Simulation summary

We ran ωB97X-D3(BJ) on gaseous Al(C2H5)I2 and found that its dipole moment μ is 1.84 D.
When gaseous ZnC14H28N2S4, the monomer of Zn2(C7H14NS2)4 (C7H14NS2 has SMILES CCCCCCNC(=S)[S-]) (from the crystal with space group P-1, 1 formula unit per primitive cell) is calculated with rev-vdW-DF2, the dipole moment μ is 0.30 D.
When an isolated Sr⁰–Xe⁰ atom pair (for the lowest state found, signed by the polarity of the xenon end) is calculated with scalar-relativistic r2SCAN, the permanent dipole moment (PDM) at R = 0.35 Å is -0.71 D, the permanent dipole moment (PDM) at R = 0.4 Å is -1.20 D, the permanent dipole moment (PDM) at R = 0.45 Å is -0.12 D, the permanent dipole moment (PDM) at R = 0.5 Å is -2.37 D, the permanent dipole moment (PDM) at R = 0.6 Å is -2.31 D and the permanent dipole moment (PDM) at R = 0.7 Å is -1.85 D.
We ran PBE0-D3(BJ) on gaseous Hf(NMe2)3(acac) (acac: acetylacetonato) and found that its electric dipole moment is 3.44 D, its E(HOMO) is -5.36 eV, its calculated E_LUMO − E_HOMO is 3.73 eV, its ZPE is 937.8 kJ mol⁻¹, its standard molar entropy at 298 K is 682 J/(mol K) and its harmonic wavenumber of the most intense infrared absorption is 1660 1/cm.
We ran scalar-relativistic r2SCAN on an isolated Ca⁰–Re⁰ atom pair (for the lowest state found, signed by the polarity of the rhenium end) and found that its permanent dipole moment (PDM) at R = 0.3 Å is 1.67 D, its permanent dipole moment (PDM) at R = 0.35 Å is 1.81 D, its permanent dipole moment (PDM) at R = 0.4 Å is 1.54 D, its permanent dipole moment (PDM) at R = 0.45 Å is 0.85 D, its permanent dipole moment (PDM) at R = 0.5 Å is -0.20 D and its permanent dipole moment (PDM) at R = 0.6 Å is -1.12 D.
When gaseous Ti(N(CH3)2)2(SiH2Cl)Cl is calculated with ωB97X-D3(BJ), the dipole moment μ is 3.44 D.
We ran ωB97M-V without VV10//ωB97X-D3(BJ) on gaseous TiF4(NCMe) (name: (acetonitrile)tetrafluorotitanium) and found that its μ is 8.13 D.
We ran scalar-relativistic r2SCAN on an isolated pair of neutral Ar and Ag atoms (lowest electronic state found, positive if the Ag end is positive) and found that its permanent dipole moment (PDM) at R = 0.6 Å is -1.97 D, its permanent dipole moment (PDM) at R = 0.7 Å is -0.93 D, its permanent dipole moment (PDM) at R = 0.8 Å is -0.09 D, its permanent dipole moment (PDM) at R = 0.9 Å is -0.14 D, its permanent dipole moment (PDM) at R = 1 Å is -0.32 D and its permanent dipole moment (PDM) at R = 1.1 Å is -0.63 D.
We ran rev-vdW-DF2 on gaseous Cd(Me)2 (from the crystal with space group P21/c, 4 formula units per primitive cell) and found that its dipole moment μ is 0.00 D and its mean Cd–C bond distance is 2.131 Å.
We ran PBE0-D3(BJ) on gaseous BiMe2(SiH3) and found that its electric dipole moment is 1.01 D, its E(HOMO) is -6.68 eV, its calculated E_LUMO − E_HOMO is 6.18 eV, its ZPE is 252.3 kJ mol⁻¹, its standard molar entropy at 298 K is 397 J/(mol K) and its harmonic wavenumber of the most intense infrared absorption is 850 1/cm.
When gaseous SiH3(iPr-amd) (name: (N,N'-diisopropylacetamidinato)silane) is calculated with ωB97M-V without VV10//ωB97X-D3(BJ), the μ is 3.14 D.
When gaseous AlF3(OMe2) is calculated with PBE0-D3(BJ), the electric dipole moment is 6.19 D, the E(HOMO) is -9.91 eV, the calculated E_LUMO − E_HOMO is 9.35 eV, the ZPE is 238.0 kJ mol⁻¹, the standard molar entropy at 298 K is 397 J/(mol K) and the harmonic wavenumber of the most intense infrared absorption is 873 1/cm.